A (100)-oriented surface of TiRhPtZn (space group I-4m2, no. 119) (6.0 Å slab) was studied in vdW-DF2, where its electronic density of states near the Fermi level (within about 0.2 eV) equals 0.869 states/eV per atom.

Within mBEEF, Ru4RhAl5 (space group P4/mmm) is found to have an electronic density of states near the Fermi level (within about 0.2 eV) of 0.640 states/eV per atom.

A (110)-oriented surface of VSnS4 (space group Imma, no. 74) (9.8 Å slab) was studied in HSEsol, where its electronic density of states near the Fermi level (within about 0.2 eV) equals 0.097 states/eV per atom and its largest single-site spin moment (m_max) equals 1.449 μ_B.

Within HSE06, a (10-10)-oriented surface of Sc2Au3In (space group P-3m1, no. 164) (12.3 Å slab) is found to have an electronic density of states near the Fermi level (within about 0.2 eV) of 0.395 states/eV per atom.

Within optB88-vdW, a (110)-oriented surface of TiTaMoRh (space group F-43m, no. 216) (6.6 Å slab) is found to have an electronic density of states near the Fermi level (within about 0.2 eV) of 0.955 states/eV per atom.

A (11-20)-oriented surface of Ag2Cu5 (space group R-3m, no. 166) (6.7 Å slab) was studied in r2SCAN+D3(BJ)-ATM (remark: doubtful), where its electronic density of states near the Fermi level (within about 0.2 eV) equals 0.317 states/eV per atom.

A (100)-oriented surface of Pd3Ni (space group I4/mmm, no. 139) (3.8 Å slab) was studied in HSE03 (remark: doubtful: the cells may be in different spin or electronic states, so their differences needn't come from the stated change), where its electronic density of states near the Fermi level (within about 0.2 eV) equals 0.292 states/eV per atom, its near-E_F spin polarization equals 2.86 % and its largest single-site spin moment (m_max) equals 1.584 μ_B.

A (0001)-oriented surface of Ir3Al4 (space group R-3m, no. 166) (13.5 Å slab) was studied in mBEEF, where its electronic density of states near the Fermi level (within about 0.2 eV) equals 0.437 states/eV per atom.

Within HSE06, a (100)-oriented surface of Ge3C (space group Imm2, no. 44) (9.3 Å slab) is found to have an electronic density of states near the Fermi level (within about 0.2 eV) of 0.311 states/eV per atom.

A (110)-oriented surface of YPdNiIn (space group F-43m, no. 216) (9.3 Å slab) was studied in optB86b-vdW, where its electronic density of states near the Fermi level (within about 0.2 eV) equals 0.632 states/eV per atom.

A (10-10) film of Hf2Ni4ZnIn (about 7 Å thick, with Pt for the outermost Ni) was studied in HSE06, where its electronic density of states near the Fermi level (within about 0.2 eV) equals 0.535 states/eV per atom.

Within HSE06, a (110)-oriented surface of Hf4MnRh3 (space group P4/mmm, no. 123) (6.8 Å slab) is found to have an electronic density of states near the Fermi level (within about 0.2 eV) of 0.452 states/eV per atom, a near-E_F spin polarization of -9.47 % and a largest single-site spin moment (m_max) of 3.764 μ_B.

Within WC, a (100)-oriented film of CaPdAuGa2 (around 8 Å in thickness, indices relative to the ordered structure's axes) (remark: doubtful) is found to have an electronic density of states near the Fermi level (within about 0.2 eV) of 0.637 states/eV per atom.

Within PBEsol, a (10-10)-oriented film of Ti2ZnN (≈13 Å thick, Ti → Zr substitution at the outermost Ti sites) is found to have an electronic density of states near the Fermi level (within about 0.2 eV) of 0.587 states/eV per atom.

Y3Ni2Si2 (space group Immm, no. 71) was studied in r2SCAN+rVV10, where its electronic density of states near the Fermi level (within about 0.2 eV) equals 0.683 states/eV per atom.

A (100)-oriented surface of Sc2PdSi2 (space group P4/mbm, no. 127) (12.6 Å slab) was studied in TM, where its electronic density of states near the Fermi level (within about 0.2 eV) equals 0.635 states/eV per atom.

A (110)-oriented surface of VPt (space group P4/mmm, no. 123) (9.4 Å slab) was studied in PBEsol, where its electronic density of states near the Fermi level (within about 0.2 eV) equals 1.069 states/eV per atom.

A (100) film of Y2GaSi2 (about 8 Å thick (on the ordered crystal's own axes), with Tb for the outermost Y) was studied in PBEsol, where its electronic density of states near the Fermi level (within about 0.2 eV) equals 1.976 states/eV per atom, its near-E_F spin polarization equals -67.66 % and its largest single-site spin moment (m_max) equals 5.814 μ_B.

Ru2AlSi (space group P4/mmm, no. 123) was studied in HSE06, where its electronic density of states near the Fermi level (within about 0.2 eV) equals 0.243 states/eV per atom and its average Fermi velocity equals 8.622 10⁵ m/s.

A (110)-oriented surface of Pt5Pd3 (space group P4/mmm, no. 123) (5.9 Å slab) was studied in r2SCAN+rVV10 (remark: doubtful), where its electronic density of states near the Fermi level (within about 0.2 eV) equals 1.807 states/eV per atom.

Within PBEsol, a (10-10)-oriented surface of Ca3PtGa3Sn2 (space group P-62m, no. 189) (18.7 Å slab) is found to have an electronic density of states near the Fermi level (within about 0.2 eV) of 0.476 states/eV per atom.

Within PBEsol, CaCu3 (space group R-3m) is found to have an electronic density of states near the Fermi level (within about 0.2 eV) of 0.405 states/eV per atom and an average Fermi velocity of 7.241 10⁵ m/s.

Within PBEsol, the (10-10) surface of C14 Mg2Lu (space group P63/mmc) (10.2 Å film) is found to have an electronic density of states near the Fermi level (within about 0.2 eV) of 0.975 states/eV per atom.

A (11-20)-oriented surface of AlB2-type thorium disilicide (12.3 Å slab) was studied in GAM, where its electronic density of states near the Fermi level (within about 0.2 eV) equals 0.672 states/eV per atom.

Within r2SCAN+SOC, a (10-10)-oriented surface of Mg2Ir3Sb (space group P-3m1, no. 164) (3.8 Å slab) is found to have an electronic density of states near the Fermi level (within about 0.2 eV) of 0.907 states/eV per atom.

Within r2SCAN, the (0001) surface of Pd (space group R-3m) (4.5 Å film) is found to have an electronic density of states near the Fermi level (within about 0.2 eV) of 2.120 states/eV per atom.

Within PBEsol, a (111)-oriented surface of L12 USn3 (10.5 Å slab) (remark: not the ground state; doubtful) is found to have an electronic density of states near the Fermi level (within about 0.2 eV) of 1.966 states/eV per atom, a near-E_F spin polarization of -0.07 % and a largest single-site spin moment (m_max) of 2.242 μ_B.

The (101) surface of Rh3Ni4 (space group I4/mmm) (7.8 Å film) was studied in r2SCAN, where its electronic density of states near the Fermi level (within about 0.2 eV) equals 1.018 states/eV per atom, its near-E_F spin polarization equals -49.82 % and its largest single-site spin moment (m_max) equals 1.087 μ_B.

A (100)-oriented surface of Sc3GeN (space group P4/mbm, no. 127) (12.2 Å slab) was studied in r2SCAN, where its electronic density of states near the Fermi level (within about 0.2 eV) equals 0.886 states/eV per atom.

HfCu2In (space group Fm-3m) was studied in LDA, where its electronic density of states near the Fermi level (within about 0.2 eV) equals 0.332 states/eV per atom and its average Fermi velocity equals 7.137 10⁵ m/s.

The (100) surface of Nb2CoSi2 (space group C2/m) (8.4 Å film) was studied in PBEsol, where its electronic density of states near the Fermi level (within about 0.2 eV) equals 0.680 states/eV per atom.

Within r2SCAN, a (110)-oriented surface of Rh2CoSe6 (space group C2/m, no. 12) (7.2 Å slab) is found to have an electronic density of states near the Fermi level (within about 0.2 eV) of 0.634 states/eV per atom.